FePb2TaO6 (space group Fm-3m) (+2% biaxial strain in the (111) plane) was studied in PET-OMat-S (machine-learned potential), where its energy relative to the unstrained structure equals 4.540 meV atom⁻¹ and its average in-plane stress (σ_xx + σ_yy)/2 (tensile > 0) equals 2.696 GPa. GeSi3O8 (space group C2) (+1% biaxial strain in the (001) plane, other dimensions held) was studied in DFT-PBE, where its m_h* (harmonic average over directions) equals 2.362 mₑ, its energy relative to the unstrained structure equals 0.313 meV atom⁻¹ and its average in-plane stress (σ_xx + σ_yy)/2 (tensile > 0) equals 0.545 GPa.